Calculated properties

bromellite (BeO), F_O, in the q = -1 charge state by r²SCAN (remark: such values missed their lab check) -> initial-state O 1s binding-energy shift from the perfect crystal (one atom 5.1 Å from the defect's centre) -1.67 eV